First-principles data

CuAu₅Zn₆ (space group Immm, No. 71) / DFT-r2SCAN / resistivity times mean free path along worst axis 10.7 ×10⁻¹⁶ Ω m²
Ca3ZnON2 (space group P4/mmm) / r2SCAN with spin–orbit coupling / valence spin splitting 0.00 meV / valence spin splitting coefficient α 0.00 eV Å / conduction spin splitting 0.00 meV / conduction spin splitting coefficient α 0.00 eV Å
BaTaVO₆ (space group P3, No. 143) / DFT-r2SCAN / energy above hull 78 meV/atom / cohesive energy 6.53 eV/atom / density 5.80 g/cm³ / formation energy with spin-orbit coupling -3.002 eV/atom
Ca₃Y₅S₈ (space group R3̄m, No. 166) / DFT-r2SCAN / unscreened plasma energy of free electrons 4.51 eV / least unscreened plasma energy over polarisations 4.21 eV / lowest plasmon 2.45 eV / width of clear window above plasmon 1.49 eV / plasmonic quality −ε1/ε2 at 633 nm 2.2 / sunlight absorbed by an opaque piece 36 %